Crystal  Space group  Theory  Worst-axis ρ0λ [×10⁻¹⁶ Ω m²]
KYbSe2 (potassium ytterbium diselenide)  R-3m, #166  r2SCAN+rVV10  740